monoclinic Ba5B4O10F2(100) surface in C2/c, monoclinic, half a layer of Ba termination above O, from the bulk band edges; HSE06; CBM depth below vacuum -2.00 eV
La2NiO4 in Cmce, (010) surface, ending in O over La, from the bulk band edges; r2SCAN+U; CBM depth below vacuum 0.95 eV
orthorhombic Sr2ZrTe4(011) surface in Pbam, orthorhombic, Te termination above Sr, from the bulk band edges; HSE06; CBM depth below vacuum 3.75 eV
cubic TiVF6(210) surface in Fm-3m, cubic, F (out of TiVF4) termination above half a layer of F, TiVF3 (out of TiVF4) and 2 F, from the bulk band edges; HSE06; CBM depth below vacuum 4.50 eV
monoclinic Ca2MnWO6(001) surface in P21/c, monoclinic, O termination above 2 Ca, from the bulk band edges; r2SCAN+U; CBM depth below vacuum 1.35 eV
tetragonal LaBiOS2(001) surface, S termination above Bi, from the bulk band edges; HSE06; CBM depth below vacuum 4.18 eV
trigonal SrCu2GeS4(01-12) surface in P3221, trigonal, S termination above CuS, from the bulk band edges; HSE06; CBM depth below vacuum 3.39 eV
ScVO4 in Cmcm, (112) surface, ending in O over O, O and VO, from the bulk band edges; r2SCAN; CBM depth below vacuum 4.72 eV